Calculated properties

* AuAg [Pmma], (001) surface, 10.0 Å film: HSE06 (remark: doubtful: it includes the strain energy of another functional's geometry) surface energy 0.79 J/m2
* tetragonal Pd2Au2Al [I4/mmm, no. 139], (101) surface plane, film thickness 8.6 Å: SevenNet-0 (machine-learned potential) surface energy 1.34 J/m2
* cubic Co4InS8 [F-43m, no. 216], (001) surface plane, film thickness 14.4 Å: LDA (remark: doubtful: it includes the strain energy of another functional's geometry) surface energy 0.46 J/m2
* Sc2Si3 [Fdd2], (100) surface, 4.5 Å film: PBEsol surface energy 1.34 J/m2
* tetragonal PtCu4 [I4/m, no. 87], (001) surface plane, film thickness 5.5 Å: r2SCAN+SOC surface energy 1.81 J/m2
* monoclinic TiAlNb2C4 [C2/m, no. 12], (010) surface plane, film thickness 7.7 Å: PET-OMat-S (machine-learned potential) surface energy 2.82 J/m2
* Rh2Pd7 [P-31m], (10-10) surface, 16.3 Å film: PBEsol surface energy 2.23 J/m2
* tetragonal Ti3TaRu2 [P4/mmm, no. 123], (110) surface plane, film thickness 4.3 Å: SevenNet-l3i5 (machine-learned potential) surface energy 1.87 J/m2
* NaRhF6 [Fm-3m], (001) surface, 12.5 Å film: LDA (remark: doubtful: it includes the strain energy of another functional's geometry) surface energy 0.25 J/m2
* tetragonal ZrPt5Zn4 [P4/mmm, no. 123], (110) surface plane, film thickness 6.1 Å: HSE06 (remark: doubtful: it includes the strain energy of another functional's geometry) surface energy 1.55 J/m2
* Cu2GeS3 [Imm2], (100) surface, 3.7 Å film: HSE06 (remark: doubtful: it includes the strain energy of another functional's geometry) surface energy 0.27 J/m2
* hexagonal CeGa2 [P6/mmm, no. 191], (11-20) surface plane, film thickness 4.2 Å: BLYP+SOC (remark: doubtful: it includes the strain energy of another functional's geometry) surface energy 0.77 J/m2
* tetragonal CoNi2Cu2Al5 [P4mm, no. 99], (110) surface plane, film thickness 8.2 Å: HSE06 (remark: doubtful: it includes the strain energy of another functional's geometry) surface energy 1.43 J/m2
* trigonal MgZn2O3 [P-3m1, no. 164], (11-20) surface plane, film thickness 9.0 Å: optB88-vdW (remark: doubtful: it includes the strain energy of another functional's geometry) surface energy 2.12 J/m2
* monoclinic lead hafnate [C2/m, no. 12], (110) surface plane, film thickness 11.2 Å: PBEsol surface energy 0.61 J/m2
* monoclinic CaVAs2O8 [C2/m, no. 12], (100) surface plane, film thickness 12.0 Å: r2SCAN (remark: doubtful: it includes the strain energy of another functional's geometry) surface energy 0.95 J/m2